DFT results

GaxCu1−xN (x = 0.938) in P63mc, #186, random-alloy phase by r2SCAN → volume 11.4 Å3/atom